Computed values

Formula; Symmetry; System; Method; Remark; Result
beta-Si3N4; -; missing silicon atom (V_Si), μ_tot(q = -1) = 1 μB, μ_tot(q = -2) = 0 μB; HSE06; -; "(−/2−) double acceptor level above the valence band 1.68 eV; (−/2−) double acceptor level below the conduction band 4.09 eV"
a-Al2O3 slab with 7.2 surface OH per nm²; -; "H2 adsorbed on a full inhibitor layer of pyrrole (bound by pyrrole + OH* → C4H4N* + H2O; 2.7 per nm²), 1.11 nm² surface unit cell"; r2SCAN+rVV10; "one patch of a glass that a learned potential made; the slab has a lower form"; "adsorption-induced change in cell dipole moment, positive with the positive end outward 0.02 e Å; vibrational zero-point term in the adsorption energy 0.08 eV; entropy change upon adsorption within the harmonic approximation, T = 250 °C, p = 1 bar -89 J/(mol K)"
bare amorphous InGaZnO4; -; "Ti atom (in C6H18N3Ti; bonded to 3 N, and to O of the surface) of reacted Ti(NMe2)4 (split into C6H18N3Ti (on O and Zn) and C2H6N (on Ga)), coverage 0.86 per nm²"; HSE06 ΔSCF on r2SCAN+rVV10 geometries; "not checked against measurements; one small patch, and a learned potential made the glass; other products may be lower; less sure, as electrons probably drifted into a level that the hole pulls down; less sure for a transition metal in a compound"; core-level Ti 2p3/2 binding-energy shift (relative to Ti bonded to 4 N in gaseous Ti(NMe2)4) 2.24 eV
Pb2ZrTiO6; R3m, rhombohedral; vanadium substitutional on zirconium, each chemical potential set to the energy per atom of the pure element; HSE06; "a hybrid suits this metal reservoir poorly; not checked against measurements"; charge-state -3 formation energy (EF at the VB maximum) 11.14 eV
anatase-phase TiO2 in which 1 Al and 1 Sb replace Ti atoms in a cell of 8 formula units; -; lowest-energy arrangement identified, zero stress, space group P-42m, ideal anatase setting with a ≤ b, monodomain, clamped (constant-strain) response at 0 K; PBEsol; the same calculation in r2SCAN+rVV10 missed its lab check; "b-axis large-signal dielectric constant κ for a ±1 MV/cm field swing 40.0; induced polarisation along the b axis at 1 MV/cm 3.45 μC/cm2; charged energy density for a b-axis field of 1 MV/cm 1.72 J/cm³"
(La, Al) co-substituted perovskite SrTiO3 (3 La on Sr sites and 3 Al on Ti sites per 8 formula units); -; SQS, no configurational averaging, zero stress, space group: P1, pseudocubic axes: a ≤ b ≤ c; LDA; "the same calculation in r2SCAN+rVV10 missed its lab check; omits the quantum motion that keeps real SrTiO3 non-polar"; "soft-mode wavenumber along a 103 cm^-1; b-axis soft-mode frequency 116 cm^-1; soft TO mode frequency for E ∥ c 173 cm^-1; relative weight of the soft mode in the phonon part of the permittivity (E ∥ a) 0.12; soft-mode share of the b-axis lattice permittivity 0.12; fractional soft-mode contribution to ε_ion along c 0.13"
amorphous In-Ga-Zn-O (In:Ga:Zn = 1:1:4); -; "O atom (bonded to 4 Zn; 3.05 Å from the defect) at an O vacancy (charge +2; the missing O was bonded to 4 Zn; nearest metals Zn at 2.0 Å, Zn at 2.1 Å, Zn at 2.2 Å, Zn at 2.8 Å and Zn at 3.3 Å)"; HSE06 on r2SCAN geometries; "such values missed their lab check; a learned potential made the glass"; C_Q(¹⁷O) 2.66 MHz
Pt5ZnP; P4/mmm; r2SCAN structure; HSE06 + Boltzmann transport with a constant relaxation time; the same calculation in r2SCAN missed its lab check on Hall coefficients for a constant mean free path; "ordinary Hall coefficient for B ∥ a and ωcτ ≪ 1 at 295 K (RH < 0 for electrons) 3.96 ×10⁻¹⁰ m³/C; low-field ordinary Hall coeff. (295 K, B ∥ c, n-type negative) 1.62 ×10⁻¹⁰ m³/C; orientationally averaged weak-field ordinary Hall coefficient at 295 K 3.18 ×10⁻¹⁰ m³/C"
gas-phase reaction Ru(cymene) + Si(OH)(NH2)3 → RuH(OSi(NH2)3)(cymene); -; "second reactant: a molecular model of a silanol on nitride; surface modeled: silicon nitride; cymene: p-cymene"; transition-state theory with Eckart tunneling on r2SCAN-D4//ωB97X-D3(BJ) (ωB97X-V for some structures); "not checked against measurements; another of the model's groups binds in the highest saddle, which may lie too low; needs a change of spin, so may be far slower; overstated, as the saddle lies below the reactants"; "log₁₀ k∞ at 100 °C (singlet PES, k∞ in cm³ molec⁻¹ s⁻¹) -9.6; log₁₀ k∞ at 200 °C (singlet PES, k∞ in cm³ molec⁻¹ s⁻¹) -9.5; log₁₀ k∞ at 300 °C (singlet PES, k∞ in cm³ molec⁻¹ s⁻¹) -9.5; log₁₀ k∞ at 400 °C (singlet PES, k∞ in cm³ molec⁻¹ s⁻¹) -9.9"
(0001)-oriented wurtzite ZnO with a hydroxyl-terminated surface carrying 5.6 bridged OH groups/nm²; -; reaction OH* + aniline → NHPh* + H2O, 1.08 nm² periodic slab, gas held at 10 Pa; transition-state theory on HSE06-D3(BJ)//r2SCAN+rVV10; "r2SCAN+rVV10 missed its lab check on sticking probabilities; no saddle was found; the polar slab has an unscreened field"; lg of the reactive collision probability at the surface at 250 °C 0.0
nitrogen incorporated in place of oxygen in an amorphous Ga-Zn-O network (Ga-to-Zn ratio of 1 to 2); -; parent site O, CN = 4: Ga (1.92 Å), Zn (1.96, 1.99, 2.09 Å); DD-PBE0; "a learned potential made the glass; not checked against measurements, and a related check on crystals missed; one site in one model"; "O vacancy filling energy relative to ½N2 (q = 0 empty, q = -1 filled, EF at the CBM, negative if exothermic) -0.42 eV; O vacancy filling energy relative to ½N2 (q = +2 empty, q = -1 filled, EF at the CBM, negative if exothermic) -2.17 eV"
the aqueous cleavage of the Ga-N bond of Ga(OH)2(H2O)-NHGa(OH)2(H2O) (a cluster model of GaN) by HO2⁻ (keeping its O-O bond); -; 3 further explicit waters, etchant at 1 mol/L, a path on which the metal first binds the new group; ωB97M-V/C-PCM//B3LYP-D4; "this method missed its lab check; the metal has fewer neighbors than in many solids, so may react far more easily than its film; the metal may hold too few waters; ωB97M-V's barriers on metals are below measured ones; forms with a further bridge, which can be much lower, were left out"; "Gibbs free energy barrier at 25 °C (largest rise from the reactants or any preceding minimum) 64.7 kJ mol⁻¹; log10 of the reaction rate per bond in 1/s from the Eyring equation at 25 °C with 1 M etchant 1.5"
decomposition of surface-bound CCHCHCHCCH2CH2CHO to surface-bound CCHCHCHCCH2CH2CO and hydrogen adatom on Rh(111); -; -; RPBE//rev-vdW-DF2; -; Ea from the adsorbed reactant 0.13 eV
H-covered GaN(0001)-2×2 with N adatoms; -; neutral O atom on N's site, 1.05 nm² cell; rev-vdW-DF2//r2SCAN+rVV10; "r2SCAN+rVV10 missed its lab check; includes a rearrangement of the surface; the polar slab has an unscreened field"; segregation energy from the sixth atomic layer to an adatom's place (negative if favourable) -0.36 eV
Ru(0001) surface with a 1/4 ML p(2×2) oxygen adlayer in hcp hollow sites; -; O atom (bonded to N) of intact adsorbed N2O, adsorbed at a surface density of 0.99 × 10¹⁴ per cm²; r2SCAN ΔSCF on r2SCAN+rVV10 geometries; at best metastable, as a reacted form is lower; EB(O 1s) (EF = 0, calibrated to one experimental line) 533.45 eV
isolated neutral Zn–Au atom pair; -; lowest electronic state found, relative to the separated-atom limit; scalar-relativistic CCSD(T); not checked against measurements; "interatomic potential at 0.9 Å 298.4 eV; interatomic potential at 1 Å 187.8 eV; interatomic potential at 1.1 Å 120.1 eV; interatomic potential at 1.2 Å 76.28 eV; interatomic potential at 1.3 Å 48.15 eV; interatomic potential at 1.4 Å 30.16 eV"
the gas-phase dissociation MgF(NH2) → MgF + NH2; -; -; ωB97M-V//ωB97X-D3(BJ); not checked against measurements; bond strength (BDE, 0 K) 3.60 eV
hydroxylated monoclinic HfO2(-111), with 2.3 terminal OH and 2.3 bridging OH per nm², after replacing 0.8 OH per nm² by Br; -; surface unit cell of 1.31 nm²; HSE06//r2SCAN+rVV10; -; change in the vacuum level from the unmodified surface, with potentials aligned deep in the slab -0.15 eV
LuAlB4; Cmmm, orthorhombic; after r2SCAN structural relaxation, unit cell with c < a < b; r2SCAN; -; "ρ₀λ product along a (constant mean free path approximation) 30.3 ×10⁻¹⁶ Ω m²; resistivity–mean free path product for transport along b, constant-λ approximation 41.7 ×10⁻¹⁶ Ω m²; ρ₀λ product along c (constant mean free path approximation) 12.4 ×10⁻¹⁶ Ω m²; ρ0λ from the directionally averaged conductivity in the constant-mean-free-path approximation 21.8 ×10⁻¹⁶ Ω m²"
bare TiN(100) surface; -; ZrCl4 adsorbed, 1.16 nm² surface unit cell; r2SCAN+rVV10; -; "closest approach of the molecule's Zr to any surface N atom 2.06 Å; closest approach of the molecule's Cl to any surface Ti atom 2.57 Å; maximum fractional increase in the molecule's Zr-Cl bond length upon adsorption 7 %; total Bader charge of the adsorbed molecule -0.74 e"
SiClF2* → SiClF* + F* step on the Si-terminated IrSi(011) slab (axes b < a < c); -; -; rev-vdW-DF2; this method missed its lab check; Ea from the adsorbed reactant 0.28 eV
overlayer of C atoms on ε-TaN(10-11) (N termination); -; 1.12 nm² surface supercell; rev-vdW-DF2; "not checked against measurements; lies above a mixture of thinner and denser layers in rev-vdW-DF2"; "E_form per adsorbate (mean, 4.5 nm⁻², reference states CH4(g), H2(g)) 2.24 eV; E_form per adsorbate (mean, 5.4 nm⁻², reference states CH4(g), H2(g)) 2.41 eV"
dissociation of adsorbed Al(CH3) into Al* and CH3* on Al/Ir-terminated IrAl(110); -; -; rev-vdW-DF2; "this method missed its lab check; the barrier may be too low, as DFT didn't follow the whole path"; Ea from the adsorbed reactant 1.61 eV
product complex for the gas-phase ligand-exchange reaction NbF5 + AlH(CH3)2 → NbHF4 + Al(CH3)2F; -; spin-zero state; r2SCAN-D4//ωB97X-D3(BJ); not checked against measurements; enthalpy relative to the separated reactants at 298 K -145.4 kJ mol⁻¹
wz-AlN:Mg,Sn with 8.33% Mg and 8.33% Sn as percentages of all cation sites; -; 0 GPa, Al40Mg4Sn4N48 quasirandom supercell, single configuration; r2SCAN+rVV10; -; "mean Born effective charge of aluminum at right angles to the c axis 2.54 e; mean Born effective charge of aluminum parallel to the c axis 2.69 e; mean Born effective charge of magnesium at right angles to the c axis 1.82 e; mean Born effective charge of magnesium parallel to the c axis 1.99 e; mean Born effective charge of tin at right angles to the c axis 3.18 e; mean Born effective charge of tin parallel to the c axis 3.46 e"
Ta(NMe2)5 adsorbed on hydroxylated rutile SnO2(110), with 4.7 terminal OH and 4.7 bridging OH per nm²; -; molecular adsorption, coverage 0.78 nm⁻²; r2SCAN+rVV10; "not checked against measurements; the gap nearly closes, so it's sensitive to the cell and method; depends on the slab's thickness"; E_ads (negative for stable adsorption) -0.96 eV
GeH(CO) + H channel of gas-phase GeH2(CO) dissociation; -; -; B2GP-PLYP-D3(BJ)//ωB97X-D3(BJ); not checked against measurements; bond strength (BDE, 0 K) 2.67 eV
Cu(111)/Si-terminated 3C-SiC(111) coincidence interface containing Ag; -; Γ = 1/0.72 atoms/nm², 13:9 interface supercell, twisted by 13.9°, SiC lattice strained -1.4% and -1.4%; RPBE; "not checked against measurements; an idealized interface, with no sites tried inside the SiC"; segregation energy at the most stable site, relative to a substitutional site in bulk Cu (negative = favorable segregation) -0.12 eV
alpha-cristobalite SiO2 (101) surface, single silanol coverage 4.9 /nm²; -; reaction O-H* + Ni(acac)2 → O-Ni(acac)* + Hacac (first ligand exchange), surface cell area 1.63 nm²; transition-state theory on r2SCAN+rVV10; "this method missed its lab check on barriers; a spin crossing wasn't calculated; its electronic state is in doubt; the products lie above the transition state"; "log10 k_ads→TS (k in s⁻¹) at 100 °C -0.8; log10 k_ads→TS (k in s⁻¹) at 200 °C 2.1; log10 k_ads→TS (k in s⁻¹) at 300 °C 4.0; log10 k_ads→TS (k in s⁻¹) at 400 °C 5.3"
Cu(hfac) adsorbed on Al-terminated θ-CuAl2(001); -; hfac: hexafluoroacetylacetonate; optB88-vdW//rev-vdW-DF2; the same calculation in rev-vdW-DF2 missed its lab check; ΔEf (vs. Cu(s), H2O(g), CH4(g), HF(g), H2(g)) 6.40 eV
Ba-doped polar orthorhombic HfO2 (Pca2₁) with Ba on 3.12% of cation sites and charge-compensating vacancies on 1.56% of O sites; -; 0 GPa, Hf31BaO63 quasirandom supercell, single configuration; LDA; not checked against measurements; "a-axis lattice constant 5.202 Å; b-axis lattice parameter 4.979 Å; cell parameter c 5.023 Å"
a shorted capacitor of polar (Pca21) Hf0.5Zr0.5O2 (001) between Hf(0001) electrodes; -; 8 cation planes thick, ordered alloy, hcp Hf strained to fit the film, abrupt single-domain model, polarization counted from cubic fluorite; PBEsol with a finer k-mesh on r2SCAN+rVV10 geometries; "the same calculation in HSE06 missed its lab check; the electrode is strained by up to 5.1%"; "electron barrier Φe at the interface with negative bound polarization charge 0.79 eV; Schottky barrier for electrons ΦBn (P toward the contact) 1.18 eV; p-type SBH (polarization away from the interface) 3.26 eV; hole SBH at the interface on the head side of the polarization vector 2.88 eV"